DFT results

We ran PBEsol on r2SCAN+rVV10 geometries on La/Ga co-doped BaTiO₃ perovskite (1 La replacing Ba and 1 Ga replacing Ti per 8 f.u.) (single SQS cell, stress σ = 0, SG R3m, pseudocubic setting with a ≤ b ≤ c) (remark: not checked against measurements) and found that its average Born effective charge of O along the a axis is -3.03 e, its site-averaged b-axis Born effective charge of oxygen is -3.03 e and its ⟨Z*cc⟩ of O is -3.03 e.

When rutile-phase TiO₂ containing 1 Sb in place of Ti and 1 N in place of O per 16 formula units (lowest-energy arrangement found, fully relaxed cell, space group Fmm2, axes of the ideal rutile cell with a ≤ b) is calculated with PBEsol on r2SCAN+rVV10 geometries (remark: not checked against measurements), the average Born effective charge of O along the a axis is -3.05 e, the site-averaged b-axis Born effective charge of oxygen is -3.05 e, the ⟨Z*cc⟩ of O is -3.68 e, the average Born effective charge of N along the a axis is -2.72 e, the site-averaged b-axis Born effective charge of nitrogen is -2.72 e and the ⟨Z*cc⟩ of N is -4.55 e.